DFT results

compound, symmetry, system, theory, result, measured
Hf₃S₅Te, "P3m1, #156", "(0001) in-plane biaxial strain of +3.6%, no out-of-plane cell relaxation", vdW-DF-cx, density of states within about 0.2 eV of the Fermi level 0.207 states/eV per atom, -
Mg4Ir4Ga2SiGe, I4mm, -, PET-OMat-S (machine-learned potential), shear modulus (Hill average) 48.46 GPa; Young's modulus (Hill average) 126.5 GPa; elastic constant C11 206.8 GPa; elastic constant C12 54.07 GPa; elastic constant C13 68.75 GPa; elastic constant C33 178.3 GPa, -
RbBrI₆, "R3̄m, #166", -, r2SCAN meta-GGA, computed band gap 1.02 eV, -
fcc Kr, Fm-3m, -, MGGAC, mean electron mass 0.50 electron masses, "electron mass = 0.5 m_e (solid, from Wannier series of methyl iodide impurity, impurity absorption spectra)"
Cu2GeTe3, Cc, -, r2SCAN meta-GGA, volume 26.8 Å³ per atom, -
Hf3ZrO8, R-3m, at 5 GPa, GGA-PBEsol, volume 10.4 Å³ per atom, -
SiGe, Pmma, -, GGA-PBEsol, elastic Debye temperature 448.9 K, -
ZrNiGe₂, "P4/nmm, #129", -, GGA-PBEsol, volume 15.8 Å³ per atom, -
Ca2InSbO6, R3, -, r2SCAN meta-GGA, energy of formation -2.46 eV per atom, -
Sn₇C₃, "Cm, #8", -, r2SCAN meta-GGA, density 5.935 g/cm³; mean distance to the nearest neighbour 2.238 Å; lattice constant a 16.33 Å; lattice constant b 3.525 Å; lattice constant c 10.98 Å; β of the conventional cell 129.9 °, -
NbVN₂, "Pmm2, #25", +0.5% uniaxial strain parallel to [010], TPSS, density of states within about 0.2 eV of the Fermi level 0.125 states/eV per atom, -
Mg₃Hg₂STe₄, "R3m, #160", -, GGA-PBEsol, bulk modulus 40 GPa, -